Computed values

At the PBEsol level, rhombohedral Ga3InMg2O8 (R-3m) (-1.6% (0001) biaxial strain) shows an out-of-plane strain ε⊥ for the (0001) orientation of 1.019 %.
At the PBEsol level, rhombohedral In2Sc2YN5 (R3m) (+2% (0001) biaxial strain) shows an out-of-plane strain ε⊥ for the (0001) orientation of -1.132 %.
At the PBE level, rhombohedral AlYO3 (R-3c) (+3% (0001) biaxial strain) shows an out-of-plane strain ε⊥ for the (0001) orientation of -1.340 %.
At the PBE+D3(BJ) level, In9Ga3Se6TeS5 (P31m) (-2% biaxial strain in the (0001) plane) shows an out-of-plane strain ε⊥ for the (0001) orientation of 1.151 %.
At the PBE level, trigonal Nb2WC3 (P-3m1) (-1% (0001) biaxial strain) shows an out-of-plane strain ε⊥ for the (0001) orientation of 0.845 %.
At the r²SCAN level, hexagonal In2Ca (P63/mmc) (+1.2% (0001) biaxial strain) shows an out-of-plane strain ε⊥ for the (0001) orientation of -0.535 %.
At the r²SCAN level, wurtzite AlN (+0.75% (0001) biaxial strain) shows an out-of-plane strain ε⊥ for the (0001) orientation of -0.417 %.
According to PBE, rhombohedral CoRh (R-3m) (+1.5% (0001) biaxial strain) has an out-of-plane strain ε⊥ for the (0001) orientation of -0.814 %.
According to PBE, rhombohedral ZnMgSiGeO6 (R3) (-1.5% (0001) biaxial strain) has an out-of-plane strain ε⊥ for the (0001) orientation of 0.819 %.
According to PBEsol, rhombohedral ordered In0.5Al1.5O3 (R32) (-2% (0001) biaxial strain) has an out-of-plane strain ε⊥ for the (0001) orientation of 1.276 %.
According to r²SCAN, GeTiO4 (P312) (+0.5% biaxial strain in the (0001) plane) has an out-of-plane strain ε⊥ for the (0001) orientation of -0.164 %.
According to PBEsol, LaCrGe3 (P63/mmc) (-1% biaxial strain in the (0001) plane) has an out-of-plane strain ε⊥ for the (0001) orientation of 0.541 %.
According to PBE+D3(BJ), trigonal Mo2SSe2Te (P3m1) (+1.6% (0001) biaxial strain) has an out-of-plane strain ε⊥ for the (0001) orientation of -0.634 %.
At the PBE level, trigonal AlGa2ScN4 (P3m1) (+1.2% (0001) biaxial strain) shows an out-of-plane strain ε⊥ for the (0001) orientation of -0.811 %.
At the r²SCAN level, YInAlGaO6 (R3) (+0.5% biaxial strain in the (0001) plane) shows an out-of-plane strain ε⊥ for the (0001) orientation of -0.410 %.
At the PBEsol level, rhombohedral HgZnSSe (R3m) (-1% (0001) biaxial strain) shows an out-of-plane strain ε⊥ for the (0001) orientation of 0.814 %.